Simulation summary

formula & symmetry & theory & remark & hole effective mass (harmonic mean over directions) [m_0] \\
\hline
Cd₂PbS₃ & Imm2, No. 44 & r²SCAN & doubtful & 1.262 \\